Relaxed structures from a DFT study of S on P's site at the P core of the 30° Shockley partial in GaP (F-43m)

They can include metastable forms and reference structures, such as a clean host or a free molecule. Learned potentials proposed many of the starting structures, and made any amorphous part.

The defect in the dipole's cell (Ga288P287S, charge -2, net moment 1 μB), relaxed in r2SCAN:
576
Lattice="20.6184 -18.908 0.9328 19.5518 18.908 -0.8187 0 0 15.4207" pbc="T T T"
P 12.017 9.043 -0.344
Ga 27.634 9.857 -0.271
P 16.531 5.89 -0.177
Ga 25.446 6.687 -0.194
P 18.743 9.034 -0.154
P 25.421 9.047 -0.196
Ga 14.26 9.822 -0.223
P 14.285 12.189 -0.195
Ga 16.582 3.527 -0.116
Ga 23.288 3.536 -0.093
P 23.229 5.896 -0.144
Ga 18.761 6.672 -0.144
Ga 20.971 9.822 -0.146
P 20.98 12.182 -0.11
Ga 16.528 12.97 -0.121
Ga 23.204 12.979 -0.136
P 23.241 15.334 -0.06
Ga 14.526 0.375 0.025
P 16.588 15.33 -0.035
Ga 18.83 16.132 -0.005
P 12.329 -0.412 0.08
Ga 12.503 -2.744 0.231
Ga 25.826 -2.747 0.228
P 28.169 -6.673 0.388
Ga 10.301 -6.002 0.431
S 10.283 -3.625 0.423
P 30.425 -3.449 0.389
Ga 30.408 -5.838 0.481
P 8.068 -6.7 0.581
Ga 5.906 -2.749 0.722
Ga 32.693 -2.702 0.83
P 6.006 -0.398 0.917
Ga 3.833 0.398 0.926
P 39.611 -0.408 1.082
Ga 37.42 0.396 1.132
P 32.864 -0.355 1.234
P 4.074 2.761 1.17
Ga 6.357 3.508 1.259
P 6.394 5.887 1.337
Ga 33.165 3.603 1.445
P 33.203 5.952 1.479
Ga 8.647 6.652 1.497
P 10.973 2.683 1.631
P 30.952 2.888 1.611
Ga 28.76 6.739 1.611
P 28.745 9.085 1.634
Ga 10.895 9.856 1.558
Ga 13.194 3.512 1.73
P 13.16 5.884 1.656
P 26.561 5.908 1.725
Ga 15.394 6.671 1.736
P 15.386 9.037 1.717
Ga 24.303 9.821 1.743
P 9.083 -0.56 1.799
P 17.723 2.746 1.832
P 24.406 2.75 1.838
Ga 19.944 3.529 1.845
Ga 26.614 3.545 1.777
P 19.886 5.889 1.791
Ga 22.108 6.675 1.784
P 22.083 9.033 1.777
Ga 17.622 9.821 1.771
P 17.64 12.183 1.808
P 24.298 12.174 1.777
Ga 19.873 12.974 1.828
P 28.885 -0.391 1.882
Ga 24.534 0.39 1.935
P 19.924 15.334 1.91
Ga 22.156 16.141 1.892
P 15.642 -0.398 1.982
P 22.324 -0.403 1.969
Ga 11.173 0.332 2.006
Ga 17.85 0.388 1.962
P 18.006 -16.142 2.128
Ga 20.234 -15.347 2.1
P 20.233 -3.544 2.099
Ga 15.758 -2.752 2.102
Ga 22.456 -2.761 2.105
P 20.298 -12.984 2.171
Ga 15.867 -12.182 2.223
Ga 22.534 -12.201 2.186
P 15.872 -9.826 2.242
P 22.553 -9.836 2.207
Ga 18.093 -9.044 2.202
P 18.07 -6.686 2.18
P 24.78 -6.693 2.221
Ga 13.619 -5.912 2.237
Ga 20.293 -5.903 2.168
P 13.543 -3.557 2.179
P 26.972 -3.537 2.197
Ga 29.204 -2.71 2.239
Ga 30.937 0.63 2.243
Ga 11.416 -9.056 2.348
Ga 24.791 -9.059 2.253
Ga 27.016 -5.9 2.29
P 29.281 -9.868 2.392
P 11.404 -6.696 2.365
P 31.533 -6.668 2.443
Ga 6.96 -5.945 2.544
Ga 9.11 -2.715 2.488
P 6.956 -3.61 2.612
Ga 33.785 -5.912 2.654
P 33.836 -3.549 2.74
Ga 36.103 -2.779 2.835
P 2.735 -0.4 2.857
Ga 0.54 0.399 2.919
Ga 7.249 0.351 2.865
P 36.327 -0.419 3.042
Ga 34.138 0.36 3.134
P 7.49 2.711 3.203
P 34.247 2.751 3.329
Ga 32.095 6.736 3.419
Ga 9.772 3.444 3.484
Ga 29.886 3.702 3.549
P 9.774 5.84 3.459
P 29.858 6.026 3.54
P 12.017 9.044 3.512
Ga 12.01 6.66 3.558
Ga 14.258 9.826 3.633
Ga 27.633 9.838 3.587
P 14.357 2.74 3.693
P 27.727 2.761 3.697
Ga 16.583 3.528 3.741
P 16.531 5.89 3.678
P 23.229 5.892 3.71
Ga 18.76 6.673 3.712
Ga 25.446 6.686 3.659
P 18.743 9.034 3.701
P 25.417 9.041 3.659
Ga 20.971 9.822 3.709
P 14.28 12.196 3.662
P 20.98 12.181 3.745
Ga 16.524 12.972 3.738
Ga 23.205 12.976 3.724
Ga 27.8 0.376 3.824
P 21.073 2.744 3.782
Ga 23.286 3.532 3.76
P 16.579 15.333 3.83
P 23.24 15.333 3.801
P 18.991 -0.4 3.893
P 25.606 -0.404 3.9
Ga 14.508 0.384 3.901
Ga 21.199 0.386 3.882
Ga 18.822 16.133 3.853
P 21.335 -16.139 4.02
Ga 23.584 -15.351 4.034
P 16.886 -3.545 4.032
Ga 19.101 -2.757 4.01
P 12.31 -0.415 3.957
Ga 16.904 -15.35 4.072
P 16.965 -12.985 4.135
P 23.647 -12.985 4.114
Ga 19.189 -12.198 4.105
P 19.203 -9.835 4.127
Ga 21.433 -9.052 4.13
P 21.414 -6.691 4.105
Ga 16.95 -5.901 4.103
Ga 23.646 -5.911 4.133
P 23.589 -3.551 4.056
Ga 12.441 -2.759 4.117
Ga 25.817 -2.756 4.091
Ga 25.896 -12.214 4.185
P 25.919 -9.84 4.195
Ga 14.758 -9.043 4.175
P 14.735 -6.69 4.158
P 28.172 -6.67 4.243
P 30.438 -3.446 4.24
P 12.541 -9.826 4.254
Ga 28.164 -9.053 4.295
Ga 10.276 -5.93 4.312
Ga 30.412 -5.836 4.334
P 10.258 -3.583 4.318
P 8.068 -6.724 4.444
Ga 5.911 -2.774 4.59
Ga 32.728 -2.734 4.672
Ga 31.002 0.627 4.724
P 6.07 -0.415 4.753
Ga 3.879 0.398 4.789
P 39.584 -0.405 4.944
Ga 37.384 0.396 5.009
P 4.08 2.763 5.026
P 33.048 -0.412 5.079
Ga 6.353 3.524 5.112
P 6.394 5.896 5.19
Ga 33.184 3.61 5.275
P 33.209 5.957 5.325
P 30.986 2.873 5.426
Ga 8.648 6.653 5.355
Ga 10.894 9.857 5.414
P 10.956 2.686 5.481
P 13.156 5.879 5.513
Ga 28.755 6.742 5.494
P 28.744 9.082 5.502
Ga 13.19 3.505 5.587
Ga 26.605 3.546 5.613
P 19.887 5.889 5.645
P 26.556 5.907 5.581
Ga 15.392 6.669 5.591
Ga 22.109 6.673 5.638
P 15.385 9.035 5.57
P 22.081 9.031 5.633
Ga 17.621 9.817 5.626
Ga 24.302 9.817 5.599
P 24.296 12.169 5.637
P 29.059 -0.341 5.728
P 17.729 2.747 5.686
P 24.399 2.748 5.694
Ga 19.948 3.53 5.7
P 17.641 12.179 5.66
Ga 19.873 12.972 5.682
P 15.676 -0.402 5.821
P 22.303 -0.407 5.832
Ga 17.872 0.39 5.807
Ga 24.503 0.388 5.811
P 19.923 15.331 5.763
Ga 22.153 16.14 5.751
Ga 11.141 0.343 5.867
P 17.998 -16.142 5.986
Ga 20.23 -15.347 5.958
P 20.296 -12.983 6.027
Ga 22.533 -12.199 6.042
P 18.068 -6.685 6.034
Ga 20.29 -5.904 6.023
P 13.575 -3.564 6.025
P 20.227 -3.546 5.952
P 26.993 -3.52 6.05
Ga 15.773 -2.758 5.957
Ga 22.449 -2.763 5.961
Ga 15.871 -12.178 6.074
P 15.871 -9.824 6.095
P 22.554 -9.834 6.062
Ga 24.794 -9.055 6.111
Ga 18.092 -9.043 6.056
P 24.787 -6.687 6.077
Ga 13.616 -5.915 6.091
Ga 27.025 -5.888 6.144
Ga 29.231 -2.678 6.088
P 29.282 -9.868 6.248
Ga 11.423 -9.076 6.198
P 11.414 -6.737 6.195
P 31.53 -6.667 6.3
Ga 9.172 -2.848 6.317
Ga 6.958 -5.949 6.397
Ga 33.781 -5.91 6.519
P 6.965 -3.614 6.481
P 33.825 -3.545 6.617
Ga 36.087 -2.766 6.699
P 2.739 -0.4 6.696
Ga 7.122 0.369 6.737
P 9.217 -0.584 6.777
Ga 0.549 0.4 6.755
P 36.258 -0.401 6.928
Ga 34.051 0.423 7.05
P 7.468 2.717 7.053
P 34.232 2.789 7.194
Ga 9.765 3.431 7.348
P 9.77 5.831 7.317
Ga 32.095 6.715 7.274
Ga 29.891 3.592 7.384
P 29.874 5.949 7.387
Ga 12.007 6.657 7.414
P 12.015 9.041 7.366
Ga 27.625 9.845 7.442
P 14.367 2.735 7.545
P 27.707 2.773 7.543
P 16.533 5.893 7.533
Ga 25.442 6.679 7.517
P 25.415 9.034 7.516
Ga 14.258 9.821 7.487
P 14.284 12.188 7.515
Ga 27.874 0.42 7.62
P 21.074 2.744 7.639
Ga 16.587 3.532 7.593
Ga 23.287 3.533 7.617
P 23.225 5.891 7.567
Ga 18.762 6.674 7.566
P 18.742 9.034 7.557
Ga 20.97 9.821 7.565
P 20.976 12.18 7.602
Ga 16.527 12.969 7.59
Ga 23.2 12.976 7.579
P 25.661 -0.394 7.728
Ga 14.57 0.377 7.741
Ga 21.19 0.385 7.746
P 16.586 15.329 7.675
P 23.235 15.331 7.657
Ga 18.829 16.132 7.706
P 12.401 -0.424 7.775
P 18.986 -0.401 7.755
P 21.338 -16.139 7.873
Ga 23.586 -15.352 7.893
Ga 16.902 -15.344 7.932
P 16.894 -3.547 7.892
P 23.593 -3.545 7.908
Ga 19.104 -2.758 7.869
Ga 25.824 -2.748 7.938
P 16.962 -12.98 7.991
P 23.647 -12.986 7.969
Ga 19.188 -12.195 7.962
Ga 25.898 -12.22 8.046
P 19.203 -9.832 7.982
Ga 14.754 -9.05 8.032
Ga 21.433 -9.05 7.985
P 14.733 -6.697 8.013
P 21.416 -6.687 7.959
Ga 16.947 -5.903 7.96
Ga 23.648 -5.907 7.987
Ga 12.458 -2.78 7.954
P 12.539 -9.846 8.111
P 25.919 -9.845 8.053
P 28.168 -6.672 8.1
P 30.424 -3.449 8.099
Ga 28.162 -9.055 8.151
Ga 10.316 -6.013 8.155
Ga 30.408 -5.837 8.191
P 10.314 -3.706 8.16
P 8.075 -6.727 8.296
Ga 5.9 -2.755 8.44
Ga 32.693 -2.702 8.539
P 5.981 -0.399 8.643
Ga 3.816 0.396 8.663
P 39.607 -0.408 8.783
Ga 37.418 0.397 8.836
P 32.864 -0.354 8.943
P 4.068 2.76 8.888
Ga 6.352 3.502 8.984
P 6.393 5.882 9.053
Ga 33.164 3.605 9.157
P 33.201 5.954 9.192
Ga 8.646 6.648 9.213
P 10.976 2.679 9.336
P 30.951 2.888 9.322
Ga 28.759 6.731 9.322
P 28.747 9.073 9.343
Ga 10.893 9.855 9.269
Ga 13.198 3.511 9.435
P 13.16 5.883 9.366
P 26.559 5.902 9.436
Ga 15.395 6.671 9.446
P 15.386 9.037 9.427
P 17.729 2.748 9.541
P 24.405 2.747 9.549
Ga 26.613 3.541 9.488
P 19.887 5.89 9.501
Ga 22.109 6.675 9.494
P 22.082 9.032 9.488
Ga 17.621 9.82 9.482
Ga 24.303 9.82 9.452
P 17.637 12.182 9.519
P 24.3 12.172 9.488
Ga 19.87 12.972 9.539
P 9.132 -0.604 9.56
P 28.884 -0.391 9.593
Ga 24.532 0.388 9.646
Ga 19.947 3.531 9.555
P 19.92 15.331 9.623
Ga 22.152 16.137 9.609
P 15.683 -0.403 9.689
P 22.323 -0.404 9.681
Ga 11.237 0.329 9.678
Ga 17.875 0.391 9.672
P 18.005 -16.141 9.837
Ga 20.233 -15.346 9.812
P 20.232 -3.544 9.811
Ga 15.778 -2.759 9.814
Ga 22.455 -2.761 9.816
P 20.297 -12.983 9.881
Ga 15.866 -12.181 9.934
Ga 22.533 -12.2 9.897
P 22.552 -9.836 9.917
Ga 18.091 -9.044 9.912
P 18.068 -6.686 9.89
P 24.779 -6.694 9.932
Ga 13.619 -5.918 9.947
Ga 20.291 -5.903 9.879
P 13.582 -3.566 9.88
P 26.971 -3.537 9.908
Ga 29.203 -2.71 9.95
P 15.869 -9.826 9.952
Ga 24.791 -9.06 9.967
Ga 27.015 -5.9 10.001
Ga 30.937 0.629 9.953
P 29.281 -9.871 10.103
Ga 11.429 -9.094 10.061
P 11.427 -6.761 10.066
Ga 9.194 -2.856 10.071
P 31.532 -6.669 10.154
Ga 6.961 -5.938 10.241
P 6.977 -3.603 10.324
Ga 33.784 -5.913 10.365
P 33.835 -3.549 10.45
Ga 36.102 -2.778 10.545
P 2.697 -0.404 10.569
Ga 7.254 0.319 10.611
Ga 0.515 0.401 10.627
P 36.326 -0.419 10.749
Ga 34.138 0.361 10.843
P 7.501 2.691 10.916
P 34.246 2.752 11.041
Ga 32.097 6.731 11.14
Ga 9.781 3.429 11.202
P 9.777 5.83 11.17
P 12.016 9.042 11.222
Ga 29.885 3.7 11.261
P 29.858 6.024 11.253
Ga 12.01 6.658 11.268
Ga 14.257 9.826 11.343
Ga 27.633 9.837 11.29
P 14.364 2.74 11.4
P 27.726 2.76 11.409
Ga 16.587 3.531 11.448
P 16.533 5.893 11.388
P 23.229 5.891 11.421
Ga 18.762 6.674 11.422
Ga 25.446 6.685 11.369
P 18.744 9.035 11.411
P 25.418 9.039 11.368
Ga 20.971 9.822 11.419
P 14.279 12.195 11.372
Ga 16.522 12.972 11.449
Ga 23.205 12.978 11.429
Ga 27.8 0.376 11.536
P 21.073 2.744 11.493
Ga 23.286 3.532 11.471
P 20.98 12.181 11.456
P 16.576 15.333 11.54
P 23.252 15.333 11.511
P 12.358 -0.417 11.641
P 18.995 -0.399 11.613
P 25.605 -0.404 11.612
Ga 14.54 0.383 11.588
Ga 21.202 0.386 11.598
Ga 18.818 16.133 11.564
P 21.33 -16.139 11.732
Ga 19.107 -2.756 11.727
Ga 23.581 -15.351 11.751
Ga 16.902 -15.35 11.782
P 16.963 -12.984 11.846
P 23.645 -12.985 11.826
Ga 19.188 -12.197 11.816
P 19.202 -9.834 11.838
Ga 21.431 -9.052 11.84
P 21.413 -6.69 11.816
Ga 16.953 -5.902 11.818
Ga 23.645 -5.911 11.844
P 23.588 -3.551 11.768
P 16.895 -3.546 11.752
Ga 12.456 -2.768 11.791
Ga 25.816 -2.756 11.802
Ga 25.898 -12.223 11.903
P 25.92 -9.846 11.908
Ga 14.759 -9.045 11.89
P 14.738 -6.692 11.87
P 30.437 -3.446 11.95
P 12.544 -9.834 11.981
Ga 28.163 -9.055 12.006
P 28.171 -6.672 11.953
Ga 10.299 -5.972 11.984
Ga 30.412 -5.837 12.044
P 10.296 -3.648 11.988
P 8.075 -6.728 12.141
Ga 5.922 -2.751 12.289
Ga 32.728 -2.734 12.383
Ga 31.003 0.626 12.435
P 6.01 -0.401 12.489
Ga 3.84 0.392 12.494
P 39.573 -0.406 12.657
Ga 37.376 0.396 12.721
P 4.077 2.757 12.737
P 33.05 -0.413 12.79
Ga 6.364 3.49 12.831
P 6.397 5.874 12.904
Ga 33.184 3.608 12.989
P 33.21 5.956 13.044
P 30.986 2.872 13.138
Ga 8.648 6.645 13.064
Ga 10.893 9.855 13.123
P 10.976 2.682 13.197
P 13.16 5.883 13.222
Ga 28.756 6.744 13.205
P 28.744 9.087 13.211
P 9.072 -0.552 13.319
Ga 13.195 3.511 13.293
Ga 26.606 3.548 13.324
P 26.557 5.91 13.292
Ga 15.394 6.671 13.3
Ga 22.11 6.675 13.348
P 15.387 9.036 13.281
P 22.084 9.033 13.343
Ga 17.622 9.818 13.336
Ga 24.305 9.822 13.306
P 24.302 12.175 13.342
P 29.06 -0.341 13.439
P 17.727 2.747 13.397
P 24.399 2.749 13.405
Ga 19.947 3.53 13.411
P 19.888 5.89 13.356
P 17.641 12.179 13.371
Ga 19.873 12.972 13.391
P 15.664 -0.4 13.537
P 22.303 -0.406 13.547
Ga 11.17 0.326 13.541
Ga 17.866 0.39 13.523
Ga 24.503 0.389 13.524
P 19.924 15.331 13.472
Ga 22.154 16.14 13.454
P 17.995 -16.142 13.697
Ga 20.227 -15.347 13.669
P 20.295 -12.983 13.737
P 18.069 -6.686 13.748
Ga 20.291 -5.903 13.736
P 13.567 -3.564 13.725
P 20.229 -3.545 13.669
Ga 15.775 -2.754 13.67
Ga 22.451 -2.762 13.675
Ga 15.872 -12.179 13.787
Ga 22.531 -12.198 13.753
P 15.873 -9.824 13.809
P 22.554 -9.833 13.772
Ga 24.794 -9.055 13.821
Ga 18.093 -9.043 13.769
P 24.787 -6.687 13.787
Ga 13.626 -5.916 13.803
P 26.994 -3.52 13.76
Ga 29.232 -2.678 13.798
Ga 11.421 -9.07 13.921
P 11.415 -6.718 13.909
Ga 27.025 -5.889 13.854
Ga 9.146 -2.76 13.854
P 29.281 -9.873 13.958
P 31.53 -6.668 14.011
Ga 6.964 -5.94 14.084
Ga 33.78 -5.911 14.229
P 6.988 -3.605 14.191
P 33.824 -3.546 14.328
Ga 36.086 -2.767 14.41
P 2.718 -0.402 14.408
Ga 7.272 0.324 14.477
Ga 0.536 0.401 14.471
P 36.259 -0.402 14.643
Ga 34.052 0.42 14.763
P 7.498 2.697 14.778
P 34.233 2.786 14.906
P 9.776 5.834 15.026
Ga 32.093 6.722 14.99
Ga 9.777 3.435 15.057
Ga 29.892 3.595 15.095
P 29.875 5.953 15.099
Ga 12.01 6.66 15.123
Ga 27.876 0.421 15.33
P 14.357 2.735 15.257
P 27.708 2.775 15.254
P 25.663 -0.393 15.439
P 21.073 2.745 15.35
P 18.978 -0.399 15.471
Ga 21.185 0.386 15.459
P 21.336 -16.139 15.582
Ga 23.586 -15.351 15.598
Ga 16.903 -15.345 15.643
P 16.886 -3.544 15.608
P 23.596 -3.545 15.62
Ga 19.101 -2.756 15.583
P 16.964 -12.981 15.703
P 23.647 -12.985 15.678
Ga 19.189 -12.197 15.673
P 19.205 -9.833 15.693
Ga 21.434 -9.05 15.696
Ga 14.756 -9.049 15.745
P 14.733 -6.693 15.728
P 21.418 -6.688 15.67
Ga 16.95 -5.901 15.673
Ga 23.65 -5.906 15.697
Ga 25.899 -12.222 15.75
P 12.537 -9.833 15.832
P 25.92 -9.846 15.76
Ga 28.162 -9.055 15.859
